DFT results

a CuInP2S6-type monolayer of CuInP2Se6, at +4% biaxial strain, uniform polarization reversal at fixed lattice by HSE06 on r2SCAN+rVV10 geometries (remark: not checked against measurements; not at this method's own saddle) -> ΔEsw 137.79 meV per 10-atom cell
CuBiP2Se6 monolayer isostructural with monolayer CuInP2S6, uniform P reversal, clamped lattice by HSE06 on r2SCAN+rVV10 geometries (remark: not checked against measurements; not at this method's own saddle) -> ΔEsw 75.44 meV per 10-atom cell
a CuInP2S6-type monolayer of CuScP2Se6, uniform polarization reversal at fixed lattice by r²SCAN (remark: not checked against measurements) -> ΔEsw 72.58 meV per 10-atom cell